Q: What does transition-state theory on r²SCAN+rVV10 give for the reaction O-H* + Hf(MeCp)2Me(OMe) → O-Hf(MeCp)2Me* + MeOH (Hf(MeCp)2Me(OMe) = methoxo(methyl)bis(methylcyclopentadienyl)hafnium) at a full inhibitor layer of bis(dimethylamino)dimethylsilane (bound by SiMe2(NMe2)2 + H* → SiC4H12N* + C2H7N; 2.1 per nm²), less one molecule per cell, on amorphous SiO₂ with 4.1 OH per 100 Å² of surface (1.45 nm² cell, gas at 10 Pa) (remark: not checked against measurements; one patch of a glass that a learned potential made; the reference layer relaxed to a lower form; the slab has a lower form; with estimated vibrations)?
A: The Arrhenius activation energy at 250 °C, relative to the adsorbed state is 0.71 eV, the log10(A / s⁻¹) for the reaction from the adsorbed state at 250 °C is 11.2, the log k (base 10, k in s⁻¹) for the surface reaction from the adsorbed state at 250 °C is 4.3, the decadic logarithm of the reverse reaction rate constant, k in s⁻¹, at 250 °C is 11.4 and the log10 of the reactive sticking coefficient at 250 °C is -6.5.

Q: What does transition-state theory on r²SCAN+rVV10 give for the reaction O-H* + Mo(NMe2)4 → O-Mo(NMe2)3* + HNMe2 (Mo(NMe2)4 = tetrakis(dimethylamido)molybdenum) at a full inhibitor layer of (dimethylamino)trimethylsilane (bound by SiMe3(NMe2) + H* → SiC3H9* + C2H7N; 2.7 per nm²), less one molecule per cell, on amorphous Al₂O₃ with 7.2 OH per 100 Å² of surface (1.11 nm² cell, gas at 10 Pa) (remark: not checked against measurements; its electronic state is in doubt; one patch of a glass that a learned potential made; the slab has a lower form; with estimated vibrations)?
A: The Arrhenius activation energy at 250 °C, relative to the adsorbed state is 0.98 eV, the log10(A / s⁻¹) for the reaction from the adsorbed state at 250 °C is 10.2, the log k (base 10, k in s⁻¹) for the surface reaction from the adsorbed state at 250 °C is 0.8, the decadic logarithm of the reverse reaction rate constant, k in s⁻¹, at 250 °C is 6.5 and the log10 of the reactive sticking coefficient at 250 °C is -10.5.

Task: estimate the transition-state theory on optB88-vdW//r²SCAN+rVV10 result for the reaction RuCp2 → C10H9Ru* + H* (by C-H scission; RuCp2 = bis(cyclopentadienyl)ruthenium) at a full inhibitor layer of pyridine (bound by pyridine → pyridine*; 2.5 per nm²) on bare Ru(0001) surface (1.57 nm² cell, gas at 10 Pa) (remark: not checked against measurements; the inhibitors move aside, over an unknown barrier; with estimated vibrations).
Answer: Arrhenius activation energy at 250 °C, relative to the adsorbed state 1.15 eV, log k (base 10, k in s⁻¹) for the surface reaction from the adsorbed state at 250 °C 1.0, decadic logarithm of the reverse reaction rate constant, k in s⁻¹, at 250 °C 5.4 and log10 of the reactive sticking coefficient at 250 °C -8.1

Q: What does transition-state theory on rev-vdW-DF2//r²SCAN+rVV10 give for the reaction OH* + aniline → NHPh* + H2O on GaN(0001) with 3/4 ML OH and 1/4 ML H₂O on the top-layer Ga atoms (1.05 nm² cell, gas at 10 Pa) (remark: this method missed its lab check on sticking probabilities; other bonds change too; the polar slab has an unscreened field; the slab has a lower form)?
A: The Arrhenius activation energy at 250 °C, relative to the adsorbed state is 1.09 eV, the log k (base 10, k in s⁻¹) for the surface reaction from the adsorbed state at 250 °C is -0.5, the decadic logarithm of the reverse reaction rate constant, k in s⁻¹, at 250 °C is 5.6 and the log10 of the reactive sticking coefficient at 250 °C is -12.5.